At the RPBE//rev-vdW-DF2 level, O loss from MoO2Br2* to give MoOBr2* and O* on the Si-terminated (110) facet of Mo3Si already carrying 8.9 Si adatoms per nm² (A = 1.35 nm²) shows a reaction barrier measured from the adsorbed reactant of 0.20 eV, a saddle-point energy with respect to the gaseous reactant of -0.71 eV and an ETS(covered) − ETS(clean), both relative to the gas phase of -0.09 eV.
According to RPBE//rev-vdW-DF2, the cleavage reaction H2O2(a) → 2 OH(a) on the CH2CHCH2-covered Rh(111) facet (3.0 CH2CHCH2 per square nanometre) (A = 1.01 nm²) (remark: the reactant is unbound in this method, so this means little) has a reaction barrier measured from the adsorbed reactant of 0.09 eV.
According to rev-vdW-DF2, the reaction MoO2(acac)2* → MoO2(CH3C(O)CHC(CH2)O)(acac)* + H* on Mo(321) precovered with 9.0 NH per nm² (1.67 nm² cell, acac: acetylacetonate) (remark: this method missed its lab check on clean surfaces' barriers; the layer rearranges into a higher form than its reference, and a lower one may exist; the search may have missed a lower arrangement of the layer) has a reaction barrier measured from the adsorbed reactant of 0.46 eV and a saddle-point energy with respect to the gaseous reactant of -3.34 eV.
According to r2SCAN+rVV10//rev-vdW-DF2, the reaction SiHCl3* → SiCl3* + H* on Si-terminated IrSi(011) (axes b < a < c) precovered with 2.5 CH2CHCH2 per nm² (A = 1.57 nm²) (remark: the same calculation in rev-vdW-DF2 missed its lab check on clean surfaces' barriers; the saddle has no imaginary mode on a rigid slab) has a reaction barrier measured from the adsorbed reactant of 0.94 eV, a saddle-point energy with respect to the gaseous reactant of 0.52 eV and an ETS(covered) − ETS(clean), both relative to the gas phase of 1.05 eV.
At the rev-vdW-DF2 level, SiH2Cl2* → SiHCl2* + H* on Ru/Si-terminated RuSi(110) (CsCl-type) with 7.2 Cl per nm² already adsorbed (A = 0.97 nm²) (remark: this method missed its lab check on clean surfaces' barriers; the layer rearranges into a higher form than its reference, and a lower one may exist; the surface itself rearranges) shows a reaction barrier measured from the adsorbed reactant of 0.36 eV.
At the r2SCAN+rVV10//rev-vdW-DF2 level, CH2NH2(a) → CHNH2(a) + H(a) on the Si-terminated (110) face of Mo5Si3 (remark: the same calculation in rev-vdW-DF2 missed its lab check) shows a reaction barrier measured from the adsorbed reactant of 0.89 eV.
At the optB88-vdW//rev-vdW-DF2 level, the reaction Ru(acac)2(CO)2* → Ru(CH3C(O)CHC(CH2)O)(acac)(CO)2* + H* on Ru(10-15) precovered with 5.9 O per nm² (1.69 nm² cell, acac: acetylacetonate) (remark: the same calculation in rev-vdW-DF2 missed its lab check on clean surfaces' barriers; the layer rearranges into a higher form than its reference, and a lower one may exist; the search may have missed a lower arrangement of the layer) shows a reaction barrier measured from the adsorbed reactant of 1.09 eV and a saddle-point energy with respect to the gaseous reactant of -1.06 eV.
At the rev-vdW-DF2 level, Rh(CH2CHCH2)(CO)* → Rh(CO)* + CH2CHCH2* on AlCl-precovered (4.9 nm⁻²) Al/Rh-terminated RhAl(110) (A = 1.01 nm²) (remark: this method missed its lab check on clean surfaces' barriers; an adsorbed state may be short-lived) shows a reaction barrier measured from the adsorbed reactant of 0.54 eV.
According to rev-vdW-DF2, CC(O)CC(O)O* → OC(O)CCO* + C* on Ir(100) (remark: this method missed its lab check) has a reaction barrier measured from the adsorbed reactant of 0.98 eV.
According to optB88-vdW//rev-vdW-DF2, the reaction Al(CH3)3* → Al(CH3)2* + CH3* on Al-terminated RuAl(100) precovered with 2.5 Me-amd per nm² (1.61 nm² cell, Me-amd: N,N'-dimethylacetamidinate) (remark: the same calculation in rev-vdW-DF2 missed its lab check on clean surfaces' barriers; the layer rearranges into a higher form than its reference, and a lower one may exist) has a reaction barrier measured from the adsorbed reactant of 0.90 eV and a reverse barrier referenced to the products adsorbed separately of 0.82 eV.
At the rev-vdW-DF2 level, the reaction CH2NH2* → CH2* + NH2* on Sc/Si-terminated ScSi(010) (axes c < a < b) (remark: this method missed its lab check) shows a reaction barrier measured from the adsorbed reactant of 1.23 eV.
At the optB88-vdW//rev-vdW-DF2 level, MeCp–SiCl2 bond breaking, cyclo[C(CH3)(SiCl2)CHCHCHCH]* → (MeCp)* + SiCl2*, on Si-terminated HfSi (210) (lattice parameters b < c < a) (remark: the same calculation in rev-vdW-DF2 missed its lab check) shows a reaction barrier measured from the adsorbed reactant of 0.33 eV.
At the r2SCAN+rVV10//rev-vdW-DF2 level, SiH2OH* → SiHOH* + H* on the Mo/Si-terminated (110) surface of tetragonal MoSi2 (remark: the same calculation in rev-vdW-DF2 missed its lab check) shows a reaction barrier measured from the adsorbed reactant of 0.87 eV.
According to RPBE//rev-vdW-DF2, the reaction Zr(MeCp)(CH3)* → Zr(MeCp)* + CH3* on Si-terminated ZrSi2(021) (axes c < a < b) has a reaction barrier measured from the adsorbed reactant of 0.11 eV.
At the r2SCAN+rVV10//rev-vdW-DF2 level, the reaction Ni(CH2CHCH2)(Cp)* → Ni(Cp)* + CH2CHCH2* on Al/Ni-terminated NiAl(110) precovered with 4.3 C2H5 per nm² (A = 0.94 nm²) (remark: the same calculation in rev-vdW-DF2 missed its lab check on clean surfaces' barriers; the layer rearranges into a higher form than its reference, and a lower one may exist; DFT didn't follow the whole path) shows a reaction barrier measured from the adsorbed reactant of 1.67 eV and a saddle-point energy with respect to the gaseous reactant of 1.02 eV.
According to RPBE//rev-vdW-DF2, the reaction AlClI2* → AlI2* + Cl* on Al-terminated D023-ZrAl3(110) has a reaction barrier measured from the adsorbed reactant of 0.08 eV and a saddle-point energy with respect to the gaseous reactant of -1.45 eV.